r²SCAN+rVV10 gives LiZn<sub>2</sub>InSeS<sub>3</sub> (space group P2/m) a calculated band gap of 1.99 eV.
G0W0 with the Wannier-Mott model (from r²SCAN) predicts that Ga<sub>11</sub>Al<sub>12</sub>Ge<sub>2</sub>As<sub>23</sub> (space group P3m1) (remark: with the binding by the Wannier-Mott model) has a calculated optical gap E<sub>opt</sub> from G_0W_0 plus the Bethe-Salpeter equation of 0.84 eV.
r2SCAN predicts that HfNi<sub>10</sub>ZnAl<sub>8</sub> (space group I4/m) has a bulk modulus B<sub>0</sub> of 173 GPa.
r2SCAN gives Na2Y2B2TeO10 (space group P21/c) a net magnetic moment μ of 0.00 Bohr magnetons per atom.
r2SCAN gives the (2-1-12) surface of Ni6Al2O9 (space group P-31m) an ionization potential of 5.05 eV.
r2SCAN predicts that ReAl<sub>2</sub> (space group Immm) (NM calculation) has a mass per unit volume of 9.28 g/cm^3, a cohesive energy of 5.20 eV/atom and a density of states at the Fermi energy of 0.642 per eV per atom.
HSE06, as a correction to r²SCAN+rVV10 gives the (001) CsW<sub>6</sub>O<sub>16</sub>F<sub>5</sub> surface (space group P1) an ionization energy I from DFT-HSE06 of 10.18 eV and a hybrid-functional (HSE06) electron affinity at the most stable facet of 6.11 eV.
the study of doping limits (r²SCAN, against HSE06's band edges) predicts that Na<sub>2</sub>ScInS<sub>4</sub> (space group P2/m) has a p-type doping limit relative to the valence band maximum of 0.47 eV, an n-type doping limit below the conduction band minimum of -0.15 eV and a higher of the two doping limits, each measured into the gap from its band edge of 0.47 eV.
r²SCAN+rVV10 gives Dy<sub>3</sub>CdO<sub>2</sub>(BH<sub>4</sub>)<sub>2</sub>Br<sub>4</sub>F (space group Pm) an electron effective mass for density of states calculations of 0.72 m₀, a density of states effective mass of holes m<sub>dh</sub> of 4.31 m₀, a minimum CB to CB+1 separation ΔE<sub>min</sub> around the CBM of 0.23 eV, a smallest principal value of the conduction-band effective mass tensor of 0.45 m₀, a largest principal value of the conduction-band effective mass tensor of 8.74 m₀ and a magnitude of the exchange splitting of the conduction band edge of 0.00 eV.
r2SCAN predicts that Ru<sub>2</sub>NbO<sub>6</sub> (space group Pmmn) has a G of 93 GPa and an E-modulus of 246 GPa.
r²SCAN+rVV10 predicts that Ti<sub>5</sub>Sn<sub>2</sub>B<sub>8</sub> (space group P-3m1) has a calculated band gap of 0.00 eV.
r2SCAN predicts that Au<sub>6</sub>AlS<sub>2</sub> (space group P2<sub>1</sub>/m) (remark: the magnetic order is undecided) has a maximum local magnetic moment of 0.07 μB, a saturation magnetization of 0.01 T and a magnitude of the spin polarisation of the Fermi-level density of states of 19 %.